Computed values

Ni₃Si (Pm3̄m), phosphorus trapped by the silicon vacancy, P next to 12 Ni by r²SCAN → Bader charge on P -0.28 e, Bader atomic volume of phosphorus 12.6 Å^3
monoclinic HfO2 (P21/c), Ta on Hf's site next to interstitial H, net spin 1 μB at charge -1 and 2 μB at charge -2, in a metastable form at charge -1 by HSE (remark: the pair isn't bound at some charges; such barriers missed their lab check, and real ones can be far lower) → classical activation energy for electron capture at charge -1, from the CC diagram 0.05 eV, Eb (Marcus), electron capture, q = -1 0.05 eV
AlHF₂ on Pt(111) by rev-vdW-DF2 (remark: this method missed its lab check on binding energies) → harmonic Gibbs free energy of adsorption at 10 Pa and 200 °C 0.25 eV, harmonic Gibbs free energy of adsorption at 10 Pa and 300 °C 0.48 eV, harmonic Gibbs free energy of adsorption at 10 Pa and 400 °C 0.71 eV
uncovered (110) face of molybdenum, O atom (bonded to C, and to 3 Mo of the surface) of intact adsorbed Ru(acac)3, coverage 0.65 per nm² by RPBE ΔSCF on r2SCAN+rVV10 geometries (remark: not checked against measurements; partly dissociated, with a bond stretched by over 18%; at best metastable, as a reacted form is lower) → O 1s BE shift from O with 2 bonded H neighbors in H₂O vapor (WF of the adsorbate-free surface added) -3.39 eV